Compound	Space group	Case	Functional	Remark	Result
ionizing electron–Ni(CO)2(N2) collision producing Ni(CO)(N2) + CO⁺ + 2e in the gas phase	-	-	ωB97M-V//ωB97X-D3(BJ)	not checked against measurements	minimum energy thermochemically required for the reaction at 0 K 15.40 eV
hydrogen interstitial (H_i) in amorphous In-Ga oxide with In:Ga = 1:2	-	average over sites	HISS	a learned potential made the glass; not checked against measurements	smallest single-jump barrier for the proton to move to another O, charge +1 0.83 eV
gaseous Ru(CO)4(CNMe)	-	CNMe: methyl isocyanide	ωB97M-V//PBE0-D3(BJ)	-	ground-state spin multiplicity, M = 2S + 1 1
La2B3Br	P-6m2	structure optimized with r2SCAN	DFT-HSE06	-	areal ballistic conductance for transport normal to the (0001) plane 0.144 ×10¹⁵ S/m²; areal ballistic conductance for transport normal to the (10-10) plane 0.161 ×10¹⁵ S/m²; areal ballistic conductance for transport normal to the (11-20) plane 0.160 ×10¹⁵ S/m²; areal ballistic conductance for transport normal to the (10-11) plane 0.165 ×10¹⁵ S/m²
amorphous Nb2O5	-	one Ne atom, at one cell's lowest site, centred 2.77 Å from the nearest atom of the undisturbed glass, closest contact Ne to O 2.82 Å	rev-vdW-DF2 on r2SCAN+rVV10 geometries	not checked against measurements; a learned potential made the glass	incorporation energy E_inc (free-gas reference, negative means bound) -0.04 eV
4H-SiC	P63mc	interstitial B, 4H polytype, charge 0, spin 1/2, about Cs symmetry, nucleus: Si with 3 C at 1.86 to 1.89 Å and 1 B at 1.90 Å, 2.57 Å from the atom with the most spin	r2SCAN on HSE06 geometries	this charge is never the stable one; the isotropic part lacks core polarization	isotropic part of the ²⁹Si hyperfine tensor -151 MHz; anisotropic ²⁹Si hyperfine constant b (A∥ = a + 2b) -11.9 MHz
gas-phase reaction [InCl2(OEt)]2 → 2 InCl2(OEt)	-	-	a collision-limit estimate on PBE0-D3(BJ)	not checked against measurements	upper-limit estimate of log10(k∞ / s⁻¹) at T = 200 °C -5.1; upper-limit estimate of log10(k∞ / s⁻¹) at T = 300 °C -0.7; upper-limit estimate of log10(k∞ / s⁻¹) at T = 400 °C 2.5
the reaction SiN(CH3)2* → N(CH3)2* + Si* on Si-terminated tetragonal WSi2(112)	-	-	r2SCAN+rVV10//rev-vdW-DF2	the same calculation in rev-vdW-DF2 missed its lab check; no saddle, as the path falls straight to the products; the top lies below the separated reactants or products	peak energy of the proposed reaction pathway with respect to the adsorbed reactant -0.13 eV
c-ZrO2 (100) slab in vacuum (Fm-3m, 5 cation layers)	-	clean slab with symmetry constraints	r2SCAN+rVV10	not checked against measurements	relative energy of the parent bulk polymorph, referenced to bulk monoclinic P21/c 138.1 meV per cation
RuO2(110), starting from the clean surface, with 3.4 O per nm² each exchanged for 2 Cl	-	1.18 nm² supercell	r2SCAN+rVV10	its electronic state is in doubt	work function 6.53 eV; modification-induced work function change, ΔΦ 0.85 eV
an isolated pair of neutral Y atoms	-	lowest electronic state found, spin-unrestricted	scalar-relativistic r2SCAN	-	⟨S²⟩ at 0.7 Å 2.00; ⟨S²⟩ at 0.8 Å 2.01; ⟨S²⟩ at 0.9 Å 2.01; ⟨S²⟩ at 1 Å 2.01; ⟨S²⟩ at 1.1 Å 0.00; ⟨S²⟩ at 1.2 Å 6.01
nickel disilicide	Fm-3m	freestanding 0.62 nm thick membrane with (111) surface orientation, made, conduction along [1-21] at 300 K, slab of 6 atomic layers cleaved to leave Si 0.78 Å above the underlying Ni plane on each face, ordered array of 8 F adatoms per nm² on the upper face	DFT-r2SCAN	not checked against measurements	conductance per unit width in the ballistic limit (Fermi energy shifted by -0.2 eV) 7.48 G₀/nm; conductance per unit width in the ballistic limit (Fermi energy shifted by -0.1 eV) 6.92 G₀/nm; conductance per unit width in the ballistic limit (Fermi energy shifted by +0.1 eV) 3.98 G₀/nm; conductance per unit width in the ballistic limit (Fermi energy shifted by +0.2 eV) 3.50 G₀/nm
AlFI2* → AlFI* + I* on Al/Rh-terminated RhAl(110)	-	-	rev-vdW-DF2	this method puts whole depositions too far uphill; a bond is so stretched that an adsorbate may be little more than its pieces; a pose with a barely broken bond is lower	ΔE_rxn (species adsorbed separately) -0.03 eV
amorphous InGaZnO4 quenched at 3 K/ps	-	Ga atom (bonded to 5 O and 1 H; to 5 O without the defect; 2.03 Å from the defect) at interstitial H (charge -1; as H on metal; nearest metals Zn at 1.8 Å, Zn at 2.0 Å, Ga at 2.0 Å, Ga at 2.8 Å and Zn at 3.1 Å)	HSE06 on r2SCAN geometries	such values missed their lab check; a learned potential made the glass; usually not the lowest form at this charge	nuclear quadrupole coupling constant C_Q of ⁷¹Ga 13.5 MHz
the reaction Ir(MeCp)(cod)* → Ir(cyclo[CCH2CH2CHCHCH2CH2CH])(MeCp)* + H* on Ir(111) precovered with 0.6 (MeCp) per nm²	-	1.61 nm² cell, cod: 1,5-cyclooctadiene	RPBE//rev-vdW-DF2	the reactant is unbound in this method, so this means little	activation barrier relative to the adsorbed reactant 1.98 eV
Sr3Ge2N2	P2_1/m	r2SCAN-relaxed structure, b < a < c	PBEsol + Boltzmann transport with a constant relaxation time	the same calculation in r2SCAN missed its lab check on Hall coefficients for a constant mean free path; so anisotropic that a polycrystal's value can lie far from the mean; numerically unsure, as it hardly conducts in one direction	directional mean of the ordinary Hall coefficient for ωcτ ≪ 1 at 295 K (RH < 0 for electrons) 3.15 ×10⁻¹⁰ m³/C
the reaction Ru(dmpd)2* + H* → Ru(dmpd)* + Hdmpd* on Ru(0001) precovered with 10.1 H per nm²	-	1.59 nm² cell, Hdmpd: 2,4-dimethyl-1,3-pentadiene, dmpd: 2,4-dimethylpentadienyl	harmonic transition-state theory on optB88-vdW//rev-vdW-DF2	the same calculation in rev-vdW-DF2 missed its lab check on clean surfaces' barriers; the search may have missed a lower arrangement of the layer; the path may rise further; the barrier may be too low, as DFT didn't follow the whole path; a lower path may have been missed; only an estimate, as no saddle converged; may be too fast, as any rise to the separated fragments isn't counted	log10 of the forward rate coefficient in s⁻¹ per surface site at 200 °C, for unit coverages of the reactants -0.3; log10 of the forward rate coefficient in s⁻¹ per surface site at 300 °C, for unit coverages of the reactants 2.2; log10 of the forward rate coefficient in s⁻¹ per surface site at 400 °C, for unit coverages of the reactants 4.0
amorphous-phase HfO2, θ(F) = 6.7 nm⁻²	-	ligand transfer F* + SiHCl(CH3)2 → Cl* + SiHF(CH3)2, which hands Cl to a top Hf atom (originally bonded to 5 F and 1 O), 1.19 nm² supercell	r2SCAN+rVV10	one patch of a glass that a learned potential made; the surface is metastable, as it has a lower form	r(Cl-Hf) at the TS, bond formed 2.55 angstrom; r(Si-F) at the TS, bond formed 1.87 angstrom; interatomic Si-Cl distance in the activated complex (bond cleaved by the reaction) 2.50 angstrom; interatomic F-Hf distance in the activated complex (bond cleaved by the reaction) 2.08 angstrom; lower bound on the imaginary-mode wavenumber of the transition state 138 cm-1
anatase TiO2	I41/amd	Ta on Ti's site	DD-RSH-CAM	-	shortest Ta–O separation, defect charge +1 1.95 angstrom; magnitude of the Ta displacement from its lattice site for defect charge +1 0.00 angstrom
monoclinic gallia	-	C interstitial, charge +4, Cs symmetry, local vibrational mode: the 3rd highest of 4 found about its light atoms, mostly of atoms other than the defect's C	RPBE at r2SCAN's lattice	its lab check passed, but had no case like this; further local modes may be missing	harmonic vibrational wavenumber 1013 cm-1
beta-silicon nitride	P6_3/m	C substitutional on Si adjacent to a Mg substitutional on Si, charge -2, C1 symmetry, local vibrational mode: the highest of 3 found about its light atoms, mainly a stretch of N-C	DFT-r2SCAN	further local modes may be missing	harmonic vibrational frequency shift on substituting ¹³C for the defect's ¹²C -32.0 cm-1; ν_harm(¹⁵N) − ν_harm(¹⁴N) for substitution of one N at a distance of 1.32 Å from the defect C -16.6 cm-1
the hcp Ru(0001) / about 7 Å of melt-quenched RuO2 / hcp Ru(0001) junction	-	the lowest in energy of 3 small samples, listed from the bottom up, close-packed rows parallel	DFT-PBEsol	the same calculation in r2SCAN missed its lab check; a learned potential made the glass; the film has reacted with the leads	rigid work of separation at the weakest rigid cut 2.61 J/m²; relaxed separation work at the cut weakest under rigid separation 1.86 J/m²; unrelaxed work of separation of the lower Ru/RuO2 interface 5.38 J/m²; rigid W_sep of the interface between RuO2 and upper Ru 5.45 J/m²
amorphous In-Ga-Zn oxide (In:Ga:Zn = 1:3:2)	-	O atom (neighbours Ga at 1.84 Å (which has 3 O), Ga at 1.92 Å (5 O), Zn at 2.12 Å (4 O), In at 2.58 Å (6 O); 3.24 Å from the defect) at an O vacancy (charge +1; the missing O was bonded to 2 Ga and 1 Zn; nearest metals Ga at 1.9 Å, Ga at 1.9 Å, Zn at 2.8 Å, Ga at 3.2 Å and Ga at 3.3 Å)	LAK on r2SCAN geometries	not checked against measurements; a learned potential made the glass; this form is never the stable one in HSE06	one-third of the trace of the ¹⁷O hyperfine tensor -27.7 MHz; smallest-magnitude ¹⁷O A-tensor principal component -12.3 MHz; intermediate-magnitude ¹⁷O A-tensor principal component -12.6 MHz; principal ¹⁷O hyperfine coupling constant of largest magnitude -58.3 MHz
carbon	Fd-3m	under uniaxial compression along [100], all other stress components relaxed	RPBE	-	compressive load per unit instantaneous area at 0.8% axial shortening 8.08 GPa; compressive load per unit instantaneous area at 2% axial shortening 20.4 GPa; compressive load per unit instantaneous area at 4% axial shortening 41.2 GPa; compressive load per unit instantaneous area at 6% axial shortening 62.3 GPa; compressive load per unit instantaneous area at 8% axial shortening 83.5 GPa; compressive load per unit instantaneous area at 10% axial shortening 104.5 GPa
amorphous In-Zn oxide (In:Zn = 1:5)	-	78 O atoms, defect-free, quenched sample 1	HSE06 on r2SCAN geometries	such values missed their lab check; a learned potential made the glass	mean absolute C_Q(¹⁷O) (all sites) 2.51 MHz; site-averaged magnitude of the ¹⁷O NMR quadrupolar coupling C_Q (6 sites with 3 metal atoms in the first coordination shell) 3.88 MHz; site-averaged magnitude of the ¹⁷O NMR quadrupolar coupling C_Q (67 sites with 4 metal atoms in the first coordination shell) 2.43 MHz; site-averaged magnitude of the ¹⁷O NMR quadrupolar coupling C_Q (5 sites with 5 metal atoms in the first coordination shell) 1.99 MHz
bare Mo(110)	-	reaction MoCl5 → MoCl4* + Cl* at a full inhibitor layer of butylamine (bound by BuNH2 → C4H10N* + ½ H2; 5.9 per nm²), less one molecule per cell,, 1.54 nm² cell, gas at 10 Pa	transition-state theory on optB88-vdW//r2SCAN+rVV10	not checked against measurements; from a constrained structure, not a true saddle; the adsorbed precursor is ionized, so this holds only at about one per cell; the rate leaves out the wait in a deeper state, so may be far too fast; the top may be a constrained point on the way into the layer; with estimated vibrations	log k (base 10, k in s⁻¹) for the surface reaction from the adsorbed state at 400 °C 6.3
gas-phase dissociation MnCpF → MnCp + F	-	-	ωB97M-V//ωB97X-D3(BJ)	not checked against measurements	bond dissociation energy D_0 5.56 eV
substrate-free Hf0.5Zr0.5O2 film with a thickness of 8 cation layers, cut parallel to the (001) plane of the polar Pca21 crystal	-	polar axis along c, alternating Hf and Zr planes, 2 H2O adsorbed on each surface and 1 H⁺ transferred from the positive to the negative surface per 26 Å² cell	one-shot HSE06 on r2SCAN+rVV10 orbitals and geometries	not checked against measurements; rough, as the bare film leaves this phase	cumulative H2O adsorption energy per cell on the initially bare film (negative if energetically favoured) -5.168 eV
an isolated pair of neutral H and Cu atoms	-	lowest electronic state found, relative to the separate atoms	scalar-relativistic MP2	not checked against measurements	interatomic potential energy U(r) at r = 1.2 Å -2.170 eV
stannic oxide	P4_2/mnm	slip on (001) with slip vector [100], interplanar spacing 1.60 Å at the slip plane	LDA on r2SCAN geometries	not checked against measurements	γus (normal and lateral relaxation) 4381 mJ/m²
Nb2Se3	P2_1/m	r2SCAN-relaxed structure, b < a < c	LAK	-	product of bulk resistivity and electron mean free path ρ0λ (constant λ, conductivity averaged over directions) 47.5 ×10⁻¹⁶ Ω m²
wurtzite Al0.67Sc0.33N with Zn on 4.17% of the cation sites and Ti on 4.17% of the cation sites	-	stress-free, one quasi-random Al28Sc16Ti2Zn2N48 cell	DFT (LDA)	the same calculation in r2SCAN+rVV10 missed its lab check	εxx^∞ (x ⊥ c) 5.64; εzz^∞ (z ∥ c) 6.06